Computed values

compound; space group; system; method; remark; result
Si; -; point defect Ta_{Si}, lowest-energy structure taken separately for each charge; hybrid DFT (HSE06); -; "relaxation volume for q = -1, EF at the VBM 9.8 Å3; relaxation volume for q = -1, EF at the CBM 12.6 Å3; strain derivative of the defect formation energy, dE_f/dε, for biaxial tension in the (001) plane, q = -1, EF at the VBM -75 meV/%; dE_f/dε (uniaxial stress ∥ [110], tensile ε > 0, q = -1, EF = E_VBM) -35 meV/%"
amorphous In-Ga-Zn oxide (In:Ga:Zn = 1:1:4); -; "O atom (bonded to 1 Ga and 3 Zn; 2.86 Å from the defect) at an O vacancy (charge +2; the missing O was bonded to 1 In and 3 Zn; nearest metals Zn at 1.9 Å, Zn at 2.1 Å, In at 2.2 Å, Zn at 2.5 Å and Zn at 3.6 Å)"; HSE06 on r²SCAN geometries; "such values missed their lab check; a learned potential made the glass; the sign means little, as η is near 1"; ¹⁷O C_Q 3.07 MHz
organosilicate glass (SiCOH) with two methyl groups to three Si (modelled as Si27C18O45H54); -; reaction Si-O + HF → Si-F + H-O of one molecule with one Si-O bond, at one 1.63 Å bond picked as typical, with the attacked Si bonded to 3 O and 1 C, and the leaving O to 2 Si at an angle of 145° to the bond, at the transition state; r²SCAN+rVV10; the glass is a bond-switching model; "q_Bader(attacked Si) 3.13 e; leaving O Bader charge -1.55 e; Bader effective charge of the F atom originating from the molecule -0.83 e; Bader charge on the transferred H atom 0.68 e"
LiNbO3 (lithium niobium oxide); R3c, rhombohedral; LiNbO3 prototype, [2-1-10] tensile loading, all other stresses zero; DFT (r2SCAN); -; "true tensile stress σ at ε = 8.7% 10.4 GPa; true tensile stress σ at ε = 10% 10.1 GPa; true tensile stress σ at ε = 12.5% 9.68 GPa"
the reactant complex of the gas-phase ligand exchange NbBr5 + Al(C2H5)3 → Nb(C2H5)Br4 + Al(C2H5)2Br; -; singlet; ωB97X-D3(BJ); -; "S − ΣS(free reactants) at 298 K, 1 bar -193.3 J/(mol K); niobium–hydrogen interatomic distance for the additional bond joining the reactants 2.35 Å; Mayer bond index of the additional Nb–H bond joining the two reactants 0.14; net Hirshfeld charge on the first reactant moiety 0.17 e"
L12 Ni3Ge; -; r2SCAN-optimized geometry; DFT (PBEsol); -; "specific Sharvin conductance, (001) plane 0.244 ×10¹⁵ S/m²; specific Sharvin conductance, (110) plane 0.273 ×10¹⁵ S/m²; specific Sharvin conductance, (111) plane 0.276 ×10¹⁵ S/m²"
reduced-density amorphous InGaZnO4 (ρ = 5.53 g cm⁻³); -; "O atom (neighbours Ga at 1.82 Å (which has 3 O), Zn at 1.98 Å (4 O), In at 2.14 Å (5 O); 2.84 Å from the defect) at an O vacancy (charge +1; the missing O was bonded to 1 In and 2 Ga; nearest metals Ga at 1.7 Å, In at 2.2 Å, Ga at 2.5 Å, Zn at 3.0 Å and Ga at 3.5 Å)"; DFT (r2SCAN); "a learned potential made the glass; it may ionize in a larger cell; this form is never the stable one in HSE06"; "s-channel spin population in the atom's projector augmented-wave sphere 0.004 electrons; l = 1 projected spin population in the atom's PAW augmentation sphere 0.062 electrons"
Sc2Ir; Fd-3m; r2SCAN structure; LAK; -; vF (Fermi-surface average) 1.33 ×10⁵ m/s
gaseous Cl2; -; name: chlorine; CCSD(T)//ωB97X-D3(BJ); not checked against measurements; "vertical EA 0.65 eV; VDE of the anion 3.91 eV"
the third intermediate in the aqueous cleavage of the Si-N bond of Si(NH2)2F-NHSiH3 (a cluster model of silicon nitride) by acid hydrolysis with H3O⁺; -; "6 further explicit waters, etchant at 1 mol/L, associative path; at this point: adduct"; B3LYP-D4/C-PCM; -; "Si-N bond distance (bond to the leaving group) 1.711 Å; length of the new Si-O bond 1.650 Å; ∠(new bond, bond to LG) 128 degrees"
elementary step *SiClOC(CH3)(CHC(CH3)(O)) → *acac + *SiCl over NiSi2(111) (Si-terminated); -; acac: acetylacetonate; rev-vdW-DF2; not checked against measurements; reaction energy for separately adsorbed reactants and products 0.76 eV
gaseous (tert-butyl)tris(dimethylamido)tin (Sn(tBu)(NMe2)3); -; Sn atom (bonded to 3 N and C), free gas-phase molecule; r²SCAN on r²SCAN+rVV10 geometries; -; "net Bader charge of the tin atom in the ground state 1.92 e; Bader atomic charge q(Sn) in the core-hole final state, hole charge counted 2.08 e"
C-doped tetragonal HfO2 (P42/nmc) with 3.12% of the cation sites substituted; -; fully relaxed Hf31CO64 supercell, one special quasi-random structure; DFT (PBEsol); "the same calculation in r2SCAN+rVV10 missed its lab check; the tetragonal cell is distorted, and is tetragonal only on average"; "mean static dielectric constant at fixed strain 29.7; minimum principal static dielectric constant (clamped, constant strain) 20.2; intermediate principal value of the clamped static dielectric tensor 31.9; greatest principal value of the static relative permittivity tensor at zero strain change 37.0"
Hacac(ads) on Rh(111); -; Hacac: acetylacetone (enol); optB88-vdW//rev-vdW-DF2; the same calculation in rev-vdW-DF2 missed its lab check; "ΔE_ads (negative for stable adsorption) -1.57 eV; E_f [CH4(g)/H2O(g)/H2(g) reference] 3.66 eV"
CH3NCC(CH2)O adsorbed on Ni-terminated δ-Ni2Si(100) (axes b < a < c); -; -; optB88-vdW//rev-vdW-DF2; the same calculation in rev-vdW-DF2 missed its lab check; formation energy referenced to gas-phase CH4, H2O, NH3 and H2 4.69 eV
zinc-blende InAs; -; Er substituting for In, neutral charge state; HSE06 (partly with r²SCAN force constants) + T-matrix and Boltzmann transport; the same calculation in r2SCAN missed its lab check; "defect density required to reduce the lattice thermal conductivity by 10% at 300 K 6e+18 cm⁻³; defect density required to reduce the lattice thermal conductivity by 50% at 300 K 1.4e+20 cm⁻³"
the second transition state in the aqueous oxidation of the Si-Si bond of Si(OH)3-SiH3 (a cluster model of silicon) by H2O2; -; "3 further explicit waters, etchant at 1 mol/L, multistep oxidation; at this point: H transfer"; B3LYP-D4/C-PCM; -; "d(Si–Si) for the bond to the leaving group 2.370 Å; imaginary frequency (absolute value) 508 cm⁻¹"
CuAu-ordered GaAlAs2; P-4m2, tetragonal; point defect Mg_{Ga}, ordered compound, μi set to the pure elements; r²SCAN with HSE06 band edges; not checked against measurements; "defect formation enthalpy with the Fermi energy at midgap -0.13 eV; defect charge state q (EF at midgap) -1 e"
decomposition of chemisorbed or physisorbed CH3CCHCCH2 to surface-bound CH3CCHCCH and H on Al/Ir-terminated IrAl(110); -; -; r²SCAN+rVV10//rev-vdW-DF2; not checked against measurements; reaction energy for separately adsorbed reactants and products -0.51 eV
bare TiN(100); -; "reaction Hf(NEtMe)4 → C12H31HfN4* + H* (by C-H scission, on the surface's metal atoms; Hf(NEtMe)4 = tetrakis(ethylmethylamido)hafnium), 1.16 nm² cell, gas at 10 Pa"; transition-state theory on optB88-vdW//r²SCAN+rVV10; "r2SCAN+rVV10 missed its lab check on sticking probabilities; assumes that the H is carried off; crowded by its periodic images"; "log10 of net reaction events per site per second at 150 °C, disregarding competing reactions 0.8; log10 of net reaction events per site per second at 250 °C, disregarding competing reactions 3.1; log10 of net reaction events per site per second at 350 °C, disregarding competing reactions 3.9; log10 of net reaction events per site per second at 450 °C, disregarding competing reactions 3.1"
one K atom on free-standing monolayer 1H-MoS2 with O in place of one S of the upper face; -; where it lands from above; r²SCAN+rVV10; this method missed its lab check; z − z_mid, with z_mid the mid-plane of the sheet 3.53 Å
B occupying an interfacial Si site in the coincidence-matched Si-terminated CoSi2(111)/N-terminated WC-type TaN(0001) heterostructure; -; Γ = 1/0.86 atoms/nm², 7:12 interface supercell, twisted by 10.9°, TaN lattice strained -2.2% and -2.2%; DFT (PBEsol); "not checked against measurements; an idealized interface, with no sites tried inside the TaN; a lower structure may exist; the clean interface may be only metastable; the solute relaxes over 1 Å off that site"; E_seg at the most stable segregation site, relative to a substitutional site in bulk CoSi2 (negative if bound) -1.06 eV
isolated neutral Na–Ge atom pair; -; lowest-lying state found, measured from the free-atom dissociation limit; scalar-relativistic ωB97M-V; not checked against measurements; "two-body interaction energy at 0.15 Å separation 11673.5 eV; two-body interaction energy at 0.2 Å separation 6740.3 eV; two-body interaction energy at 0.25 Å separation 4296.6 eV; two-body interaction energy at 0.3 Å separation 2815.8 eV; two-body interaction energy at 0.35 Å separation 1908.5 eV; two-body interaction energy at 0.4 Å separation 1334.6 eV"
In-Ga-Zn oxide (amorphous, 2:1:2 metal atomic ratio); -; Zn atom (bonded to 4 O at 1.92 to 2.07 Å), non-defective cell, melt-quench realization 1; LAK on r²SCAN geometries; "such values missed their lab check; a learned potential made the glass"; ⁶⁷Zn NMR quadrupolar coupling parameter C_Q -23.0 MHz